In2Sn2O7 (space group C2/m, #12) by DFT-r2SCAN => theoretical bandgap energy 1.82 eV
Ca3Mg2Au3 (space group P-31m) by DFT-HSE06 => near-Fermi-level density of states (DOS, window half-width ≈ 0.4 eV) 0.447 states/eV per atom
(001) Nb2B3 surface (space group Cmcm, #63), 4.7 Å thick film by DFT-PBEsol => theoretical bandgap energy 0.00 eV
YGaF6 (space group Fm-3m), neutral Y vacancy, 32-atom cell, from the pure elements by DFT (LDA) (remark: doubtful: it includes the strain energy of another functional's geometry) => ΔEf 21.38 eV
Mo5Sb4 (space group I4/m, #87), Si substituting for Sb, 1-in-12 replacement by DFT-HSE06 => near-Fermi-level density of states (DOS, window half-width ≈ 0.4 eV) 0.406 states/eV per atom
PtPd9Ag2 (space group P4/mmm), Mg substituting for Ag, 1 in 4 by DFT-r2SCAN => near-Fermi-level density of states (DOS, window half-width ≈ 0.4 eV) 1.205 states/eV per atom
Fr2PdH6 (space group Fm-3m, #225), neutral H-site vacancy, 36-atom cell, chemical potentials of the pure elements by MS0 (remark: doubtful: it includes the strain energy of another functional's geometry) => ΔEf 1.03 eV
TiFe2Ir (space group F-43m, #216) by DFT-PBEsol => near-Fermi-level density of states (DOS, window half-width ≈ 0.4 eV) 0.561 states/eV per atom, spin polarization around the Fermi energy -22.25 %, highest spin moment of any atom 2.879 μ_B
(11-20) CaLa2ZrO6 surface (space group R-3, #148), 8.9 Å thick film by DFT-PBEsol => E_surf 0.96 J m⁻²
ScTeSe4 (space group C2/m, #12) by rVV10 => B0 36 GPa
Sc2AsSe (space group P4/mmm, #123), neutral As antisite on the Sc site (next to 4 As and 2 Se), 32-atom supercell by DFT-r2SCAN => average nearest-neighbor outward relaxation at the defect site -0.066 Å, largest host-atom relaxation distance 0.079 Å
(110) Na3BiO4 surface (space group P2/c, #13), 8.5 Å thick film by DFT-r2SCAN (remark: doubtful: the cell's symmetry or starting geometry may have kept it from a lower structure) => E_surf 1.35 J m⁻²
(10-10) BaPt2In surface (space group P63/mmc, #194), 12.0 Å thick film by optB88-vdW => work function Φ 3.32 eV
Li2YScSe4 (space group P2/m, #10), neutral Li antisite on the Y site, 32-atom supercell by DFT-r2SCAN => average nearest-neighbor outward relaxation at the defect site -0.028 Å, largest host-atom relaxation distance 0.179 Å
ordered Ba2CaSn0.5Ge0.5Te4 (space group C2/m, #12) by DFT-PBEsol => me* 0.40 m₀
cobalt monosulfide (space group P-3m1, #164) by DFT-PBEsol => near-Fermi-level density of states (DOS, window half-width ≈ 0.4 eV) 0.791 states/eV per atom
ordered Cd0.6Zn0.4S0.2Se0.8 (space group Cm, #8), neutral Cd-site vacancy (next to 3 S and 1 Se), 30-atom supercell by DFT-PBEsol (remark: doubtful: the moment doesn't fit the electron count, so bands are partly filled on this k-mesh) => net spin magnetisation per cell 0.861 μ_B, highest spin moment of any atom 0.137 μ_B
YSc2Ag3S6 (space group P31m, #157) by DFT-HSE06 => volumetric mass density 4.413 g/cm^3, mean nearest-neighbour distance 2.539 Å, a 6.700 Å, unit-cell parameter c 6.726 Å, Y–neighbour distance averaged over the 6 closest atoms 2.731 Å, Sc–neighbour distance averaged over the 6 closest atoms 2.601 Å
MoPtNi2 (space group Pnma, #62), neutral Mo antisite on the Ni site (site 2 of 2), 32-atom supercell by DFT-PBEsol => near-Fermi-level density of states (DOS, window half-width ≈ 0.4 eV) 0.806 states/eV per atom
(001) MgH2OCl2 surface (space group Pnma, #62), 16.9 Å thick film by PBEsol+D3(BJ) => theoretical minimum direct band gap 1.856 eV
(010) V5Ru6Zn surface (space group Cmmm, #65), 18.9 Å thick film by DFT-HSE06 => theoretical bandgap energy 0.00 eV
ordered Ba0.5Ca0.5ZnSn (space group P-3m1, #164) by PET-MAD-S 1.6 (machine-learned potential) (remark: doubtful: it relaxed to a cell whose proportions differ from the given one's by over 8%) => volume per atom 28.0 Å3/atom
(100) Li2TlAsS4 surface (space group I-42m, #121), 16.5 Å thick film by DFT-PBEsol => ionization energy 5.88 eV
(010) Cs2Cd2OSe2 surface (space group C2/m, #12), 8.7 Å thick film by DFT-HSE06 => mean nearest-neighbour distance 2.472 Å, film thickness (nucleus to nucleus) 6.807 Å, minimum interatomic distance 2.039 Å